| Compound | Space group | Case | Method | Electron mass by G0W0, in the lightest direction [mₑ] | Electron mass by G0W0, in the heaviest direction [mₑ] | Assured density-of-states mass of the electrons by G0W0 [mₑ] | Complexity factor of the electrons by G0W0 | Assured complexity factor of the electrons by G0W0 |
|---|---|---|---|---|---|---|---|---|
| KMgBi | P4/nmm | start: r²SCAN, carriers: electrons | G0W0 from r2SCAN | 0.08 | 0.10 | 0.08 | 0.9 | 0.9 |
| IrSbS | Pca21 | start: r²SCAN, carriers: electrons | G0W0 from r2SCAN | 0.58 | 0.67 | 0.58 | 0.9 | 0.9 |